Relaxed structures from a DFT study of N on O's site near the interface of amorphous Al2O3 on amorphous InGaZnO4

They can include metastable forms and reference structures, such as a clean host or a free molecule. Learned potentials proposed many of the starting structures, and made any amorphous part.

A periodic cell (Al104Ga40In40NO315Zn40, charge +4, net moment 1 μB), relaxed in HSE06:
540
Lattice="11 11 0 -11 11 0 0 0 25.6374" pbc="T T T"
O 7.535 9.404 0.168
O 0.369 20.92 0.22
Ga -2.647 3.727 0.283
O -3.444 9.317 0.302
O 0.257 9.976 0.263
In 2.546 3.913 0.412
In 2.624 14.905 0.415
Zn 6.769 11.134 0.547
Zn 3.449 11.583 0.636
O -5.278 7.101 0.72
Zn -7.528 11.565 0.715
Zn -4.434 10.808 0.846
O 6.042 7.144 0.85
In -1.57 20.246 0.855
In 3.469 7.477 1.006
Ga -5.341 16.111 0.973
O -2.029 5.304 1.113
O 3.853 5.409 1.056
In -0.066 6.114 1.091
In -7.394 7.458 1.123
O 1.353 7.719 1.059
In -1.552 9.052 1.077
O -5.211 14.087 1.076
Ga 5.669 16.198 1.099
O 5.736 14.158 1.17
O -1.86 15.272 1.216
In 0.049 17.172 1.209
O 1.436 18.738 1.185
O 3.809 16.341 1.306
O -1.836 2.646 1.545
O 3.338 9.832 1.518
Zn -0.213 14.08 1.517
Zn 0.061 2.882 1.639
O -7.558 9.813 1.597
O -7.952 13.242 1.625
O 2.849 13.209 1.641
O 0.449 0.939 1.704
O -0.102 12.16 1.652
Zn 1.483 9.629 1.804
Zn -9.456 9.649 1.863
O 0.975 4.506 2.166
O -1.668 18.335 2.195
O 5.8 11.215 2.278
O 0.645 15.586 2.397
O -1.214 7.484 2.499
O 8.96 10.417 2.527
O -5.063 11.249 2.59
Ga 5.856 13.036 2.555
Ga -4.972 13.132 2.606
O -2.118 10.355 2.687
O -4.6 16.281 2.76
O -4.624 5.414 2.866
In 6.404 7.437 2.913
O 4.305 7.67 2.89
Zn -2.794 15.25 2.942
Zn -2.445 5.757 3.014
O -6.702 7.683 3.126
Ga 10.484 11.258 3.097
Ga -0.613 11.313 3.189
O -3.283 13.314 3.223
Zn -2.117 2.798 3.442
In 4.355 9.871 3.368
Ga -8.061 13.08 3.434
In -6.688 9.826 3.531
O 0.544 9.763 3.501
Ga 2.821 13.022 3.462
N -1.62 18.459 3.525
O 0.58 20.757 3.593
O 1.316 6.82 3.66
O 7.262 12.902 3.703
O 4.614 13.585 3.845
Ga 1.504 4.955 3.905
Ga -0.099 7.969 3.893
O -6.264 13.614 3.857
O 1.21 17.842 3.887
O -7.992 11.377 4.048
In -4.881 7.187 4.112
O 6.201 9.149 4.109
In 7.448 10.816 4.103
O 2.962 11.306 4.062
Zn 4.989 15.589 4.055
Ga 1.344 15.935 4.065
O -2.742 18.252 4.13
In -3.524 10.697 4.194
Zn -5.858 15.751 4.204
O -1.604 4.423 4.281
Ga 0.031 19.13 4.327
O -0.766 1.481 4.423
O 1.782 3.087 4.405
Zn 3.099 7.156 4.364
O 1.647 14.013 4.43
O 3.353 5.247 4.649
O -4.958 9.249 4.584
O 3.206 16.145 4.631
Zn 3.061 18.113 4.591
O -0.829 12.234 4.736
O -1.98 15.358 4.684
O -3.019 6.763 4.877
Zn 1.85 10.053 5.063
Zn -9.145 10.323 5.144
Zn -2.606 13.478 5.095
O 3.409 8.825 5.189
O -7.831 8.906 5.314
O 8.837 10.125 5.54
Ga 5.599 13.281 5.517
O 6.203 15.023 5.516
Zn -0.073 3.253 5.563
Ga -5.588 13.296 5.63
O -4.751 14.929 5.554
O 0.858 5.016 5.731
O -0.384 8.123 5.653
O -4.2 12.106 5.686
Zn 0.013 13.962 5.689
O 6.489 11.742 5.825
O -2.449 10.112 5.923
O 0.755 15.903 5.911
In -2.779 4.807 5.958
O -5.85 6.693 5.954
In -3.171 16.376 6.009
O 5.952 6.611 6.143
O -0.183 19.345 6.095
In 2.673 4.084 6.389
In 9.814 11.723 6.411
In 2.704 14.989 6.4
In -2.314 8.102 6.568
In 4.967 8.409 6.616
O -7.135 13.251 6.592
O 4.039 13.26 6.57
O -1.639 2.762 6.737
Zn 0.225 6.538 6.71
In -6.217 8.54 6.727
O -10.126 10.852 6.742
O 1.039 10.614 6.758
In -1.01 11.352 6.827
O -1.555 13.43 6.881
Zn 0.176 17.46 6.868
In -2.152 19.579 6.955
Zn 2.643 11.928 7.141
O 4.408 10.397 7.216
O -6.294 10.557 7.19
O 1.337 13.549 7.227
O 1.175 2.79 7.258
O -1.644 6.202 7.294
O -1.82 17.515 7.255
Zn -8.736 12.167 7.357
Zn 5.592 16.397 7.423
O 1.68 7.477 7.581
In -4.248 10.857 7.574
O -4.069 8.673 7.682
In 6.43 10.983 7.737
Zn -5.385 16.448 7.73
O -3.663 4.483 7.839
O 6.951 8.886 7.752
O 1.55 18.488 7.755
Ga 0.867 20.2 7.776
O 3.986 4.463 7.948
Ga 0.958 9.123 7.928
O -3.585 15.518 7.903
O 3.965 15.448 7.976
O 8.532 11.467 8.124
O -2.432 11.382 8.442
O -0.79 8.901 8.475
O -4.889 12.904 8.496
In -2.887 13.633 8.533
In 8.09 13.625 8.492
Ga -6.578 13.713 8.537
Ga 4.386 13.703 8.565
O 4.371 8.181 8.71
O 6.094 12.915 8.651
O -0.846 20.127 8.687
O -6.708 8.384 8.809
Ga -6.966 10.289 8.948
Zn -2.517 5.579 8.999
Ga 3.951 10.053 9.003
O 3.354 12.133 9.021
O -7.668 12.192 9.043
In 0.36 14.039 8.994
Zn -2.455 16.61 9.044
In 0.284 3.16 9.108
O -8.894 9.827 9.11
O -5.1 6.157 9.3
Zn 2.494 7.303 9.301
O 2.125 9.678 9.305
O 0.061 12.02 9.414
Zn 2.481 18.531 9.4
O 0.081 1.145 9.578
O -1.594 3.829 9.624
O 5.991 6.094 9.558
O -1.455 14.885 9.58
In -4.694 8.191 9.685
In 6.304 8.175 9.74
O 5.674 10.347 9.812
O -5.266 10.403 9.842
In 9.46 11.001 10.002
O 1.837 3.991 10.066
Ga -0.945 7.929 10.075
Zn 1.784 11.427 10.086
O 1.768 14.965 10.091
O -2.658 7.122 10.198
Zn -9.245 11.37 10.195
O -2.636 18.179 10.217
Ga -0.928 18.964 10.233
O 0.521 6.894 10.372
O -6.407 14.394 10.375
O 4.551 14.431 10.383
Ga 4.757 16.294 10.425
In -1.529 11.216 10.458
Zn -4.88 12.284 10.488
O 0.505 17.936 10.475
Ga 4.78 5.237 10.641
Zn 6.131 12.232 10.574
O 8.091 12.508 10.565
O -2.978 12.768 10.601
O 3.318 6.461 10.783
O 3.279 17.457 10.753
Ga 2.94 3.004 11.235
O -1.193 9.358 11.289
Ga 2.925 14.041 11.258
O -1.178 20.455 11.344
In 1.294 5.422 11.641
O -8.82 12.42 11.713
O 2.18 12.424 11.657
In -1.84 14.049 11.749
In 1.241 16.389 11.669
In -1.866 2.842 11.779
O -7.643 9.359 11.863
O 3.405 9.352 11.911
Zn -3.421 6.308 11.963
Ga -6.778 7.535 12.007
O -5.112 8.49 11.954
O 5.915 8.482 11.981
Zn -3.462 17.388 12.018
O -0.063 3.743 12.124
O -5.529 5.943 12.068
Ga 4.233 7.54 12.072
O 5.45 5.956 12.242
O -5.728 12.231 12.212
Zn -5.998 10.341 12.299
O 5.254 12.243 12.253
O -0.035 14.716 12.288
O -2.874 4.549 12.411
O -0.879 12.034 12.447
O 2.949 4.298 12.498
Zn 4.964 10.36 12.455
O -2.904 15.643 12.46
O 2.862 15.269 12.582
O -0.855 1.153 12.817
Ga 0.912 12.246 12.962
Ga 0.973 1.287 13.099
Ga -1.193 8.901 13.089
Ga -1.181 19.981 13.137
O -2.709 7.774 13.208
O -2.69 18.82 13.233
Ga 2.256 9.089 13.341
O 0.535 8.228 13.442
Ga -8.714 9.113 13.353
Zn 4.381 15.935 13.473
O 3.261 18.335 13.529
O 0.543 19.286 13.465
Zn 4.364 4.868 13.595
O 3.218 7.336 13.562
O 0.673 5.566 13.697
Ga -5.007 12.992 13.679
Ga 5.948 13.059 13.711
O -3.137 13.19 13.733
O 0.607 16.616 13.69
Ga -4.322 8.45 13.77
Ga 6.698 8.468 13.817
O 7.807 13.212 13.772
Al 0.006 3.982 13.886
O 1.478 10.74 13.868
O -9.481 10.758 13.935
O 5.893 14.856 14.047
Al -3.237 4.092 14.076
O -4.743 10.203 14.057
O 6.224 10.209 14.093
O -5.093 14.781 14.06
Al 0.05 15.007 14.1
Al -3.263 15.097 14.105
O 1.031 2.631 14.324
O 0.834 13.417 14.335
O -1.479 9.976 14.553
O 9.484 9.959 14.627
Al 0.655 6.952 14.692
Al 0.645 17.991 14.69
O -1.512 3.867 14.827
In -1.694 12.075 14.801
In 9.294 12.073 14.817
O -1.585 14.845 14.873
O -3.523 5.591 15.056
O -7.902 9.223 15.118
O 3.077 9.246 15.117
O -3.549 16.603 15.096
O -5.261 7.61 15.221
Al -7.355 7.502 15.338
O 5.747 7.639 15.265
O 4.14 5.725 15.411
Al 3.623 7.529 15.369
O -5.652 12.449 15.368
O 5.313 12.469 15.379
O 4.131 16.693 15.375
O -0.808 7.241 15.608
Al 1.901 10.453 15.613
O -0.804 18.237 15.641
Al -9.064 10.428 15.677
Al -4.816 10.919 15.665
Al 6.165 10.95 15.694
O 3.086 3.417 15.832
Al -5.163 5.688 15.838
O 1.97 6.771 15.808
O 3.05 14.384 15.809
O 1.977 17.772 15.775
Al -5.168 16.739 15.905
Al -1.176 8.987 16.031
Al 1.401 2.538 16.096
Al 2.478 5.055 16.148
Al -2.366 6.5 16.084
Al 1.379 13.501 16.072
O 0.659 15.24 16.055
Al 2.447 16.038 16.076
Al -2.361 17.498 16.1
Al -1.175 19.977 16.076
O -3.174 11.31 16.218
O 7.807 11.316 16.234
O -2.815 8.272 16.345
O -8.774 12.003 16.298
O 2.226 11.988 16.301
O -0.466 1.885 16.407
O 0.714 4.265 16.383
O 8.189 8.257 16.398
O 0.453 9.676 16.367
Al -6.386 13.765 16.395
Al 4.585 13.774 16.415
O 0.457 20.652 16.396
O -0.508 12.867 16.481
Al -1.14 3.585 16.671
Al -1.2 14.572 16.688
O -5.467 9.753 16.802
O 5.528 9.778 16.832
O -5.255 15.118 16.811
O 5.745 15.104 16.795
Al -4.487 8.219 16.926
Al 6.514 8.252 16.965
O -2.062 5.135 17.202
O 8.086 13.797 17.217
O -2.072 16.147 17.243
O -7.033 7.661 17.285
O 3.967 7.693 17.313
O -2.933 13.807 17.254
O -4.32 6.398 17.357
O -4.342 17.416 17.419
Al -3.702 4.302 17.615
Al -3.717 15.317 17.647
O -8.288 10.15 17.683
O 2.721 10.18 17.733
Al -6.819 9.306 17.832
Al -3.103 12.146 17.77
Al 7.904 12.154 17.785
O 2.494 16.199 17.845
O 2.605 5.216 17.905
Al 4.182 9.336 17.87
O -6.723 12.904 17.887
O 4.287 12.933 17.925
O 1.534 2.528 18.101
Al 0.979 9.581 18.077
Al -8.385 12.03 18.127
Al 2.629 12.05 18.137
O 1.516 13.563 18.05
Al 0.971 20.555 18.101
Al 2.74 6.89 18.343
Al 2.735 17.863 18.309
O -0.704 3.481 18.523
Al 1.134 4.31 18.501
O -0.814 9.079 18.545
O -0.69 14.508 18.526
O 1.377 7.954 18.575
O 1.372 18.92 18.586
O -0.811 20.066 18.599
Al -0.106 1.783 18.698
O -4.262 8.484 18.712
O 6.751 8.522 18.749
O -4.517 11.535 18.657
O 6.493 11.548 18.682
Al -0.123 12.779 18.655
Al 1.163 15.283 18.654
O 0.846 11.194 18.845
O -1.693 11.81 18.768
O 9.332 11.796 18.752
O 0.118 5.743 18.868
O -10.138 11.171 18.859
O 0.13 16.711 19.015
Al -3.783 6.77 19.137
Al -1.531 5.035 19.204
Al -3.787 17.817 19.169
O -3.531 4.73 19.322
O -2.052 6.823 19.331
Al -0.302 7.427 19.265
Al -1.545 16.037 19.264
Al -0.299 18.424 19.323
Al -5.931 12.475 19.411
O -3.555 15.708 19.367
O -2.057 17.811 19.375
Al 5.112 12.518 19.47
O -6.444 9.337 19.621
Al -1.518 10.283 19.631
O 4.56 9.362 19.659
Al 9.485 10.294 19.668
Al -4.615 9.952 19.768
Al 6.387 9.991 19.815
O -7.642 11.834 19.865
O 3.339 11.899 19.885
O 3.519 17.715 19.895
O 3.467 6.761 19.956
O 1.875 4.248 20.301
O 1.966 15.19 20.302
O -5.009 6.383 20.372
O 5.95 6.411 20.364
O -5.151 13.825 20.41
O 6.009 13.791 20.447
O 0.441 1.877 20.479
O -3.006 10.135 20.495
O 7.999 10.183 20.534
O 0.447 12.909 20.462
Al -6.143 7.742 20.711
Al 4.845 7.792 20.729
Al -10.034 11.166 20.732
Al 0.961 11.181 20.72
Al -4.917 15.645 20.728
Al 6.189 15.611 20.771
O -1.228 4.701 20.938
O -8.936 9.725 20.87
O 2.079 9.748 20.872
Al -7.253 10.415 20.933
Al 3.746 10.5 20.948
O -5.418 11.332 20.885
O 5.558 11.354 20.915
Al 2.926 5.477 21.029
O 0.112 7.455 20.998
O -1.295 15.709 21.04
Al 3.012 16.445 20.999
O 0.097 18.464 21.048
O -0.566 10.339 21.066
O -0.56 21.348 21.106
Al 1.312 3.007 21.421
Al 1.37 13.976 21.448
O -4.82 8.774 21.46
O 6.212 8.779 21.504
O 4.423 15.553 21.626
O 4.371 4.639 21.715
Al -4.54 12.683 21.681
Al 0.066 5.755 21.788
Al 1.673 8.138 21.757
Al 6.633 12.658 21.786
Al 0.147 16.742 21.822
Al 1.672 19.136 21.775
O -7.351 8.221 22.007
O 3.633 8.18 22.024
Al -3.377 9.497 22.084
O -2.852 13.14 22.145
O 1.917 17.287 22.077
O 1.823 6.262 22.151
Al 7.621 9.613 22.158
O 8.291 13.314 22.241
Al -2.306 14.89 22.202
O -3.889 15.762 22.245
O -3.791 4.798 22.302
Al -2.104 4.141 22.374
O -8.294 13.412 22.427
O 0.968 11.431 22.538
O 2.738 13.388 22.456
O 0.455 3.942 22.61
O -9.99 11.42 22.554
O 0.612 15.02 22.591
Al -0.387 10.169 22.831
O -7.114 10.882 22.752
O 3.822 10.892 22.786
O -1.931 8.965 22.933
Al -6.866 14.319 22.875
Al 4.169 14.318 22.866
Al -0.368 21.222 22.883
O 7.047 11.119 23.022
O -1.901 20.084 23.03
O -1.166 5.871 23.116
O -3.933 10.959 23.109
O -5.437 13.263 23.103
O 5.616 13.321 23.113
O 0.775 8.829 23.263
Al -8.508 11.832 23.27
Al 2.422 11.843 23.313
O -0.702 17.038 23.333
O 0.768 19.813 23.31
Al -6.852 7.832 23.632
Al 4.184 8.063 23.649
Al -4.334 16.772 23.634
Al -4.403 5.665 23.714
O -5.934 6.394 23.678
Al -5.648 10.706 23.72
Al 5.357 10.915 23.685
Al -2.64 12.168 23.675
Al -1.705 7.391 23.75
Al -1.524 18.479 23.761
O 5.269 6.731 23.936
Al 8.664 12.653 23.865
O -1.782 14.811 23.899
O -1.127 11.377 24.1
O -3.231 18.083 24.126
O -1.681 3.493 24.2
O -3.389 7.06 24.197
O 10.004 11.505 24.222
Al -0.02 15.193 24.194
Al 0.091 3.928 24.29
O -5.62 9.033 24.275
O 5.403 9.226 24.281
O -6.945 14.379 24.64
O 4.081 14.472 24.629
O 2.841 8.12 24.752
O 2.861 18.986 24.8
O -8.814 11.56 24.938
Al 1.02 8.432 24.994
O 1.999 11.728 24.981
O -3.474 12.962 25.044
Al -5.357 13.465 24.993
Al 5.726 13.638 25.012
O -4.335 15.638 25.025
Al 1.109 19.39 25.036
O -4.299 4.52 25.114
Al 6.561 8.079 25.056
O 0.992 5.137 25.178
O -0.742 7.686 25.21
Al -4.442 8.064 25.193
O 5.12 11.837 25.203
O 7.481 12.907 25.184
O 0.17 13.672 25.228
O 0.633 2.592 25.322
O -5.77 11.66 25.257
O 1.031 16.092 25.333
O -0.698 18.668 25.348
Al 0.243 11.855 25.442
Ga -2.779 14.656 25.426
Al 0.477 0.763 25.47
